1. LiAgNpO₅ in C2/c: DFT-r2SCAN electron mass (at 5° from c) 1.6 m_e, electron mass (at 5° from the normal to the bc plane) 6.5 m_e, electron mass (along b) 29 m_e
2. ZnHSe in C2/m: r²SCAN+rVV10 electron mass (along b) 0.16 m_e, electron mass (along a) 0.16 m_e
3. CsPbMgCl₆ in P312: r²SCAN+rVV10 electron mass (in the ab plane) 2.2 m_e
4. TiP₂S₈ in P4̄n2: r²SCAN+rVV10 electron mass (in the ab plane) 12 m_e, electron mass (along c) 1.2 m_e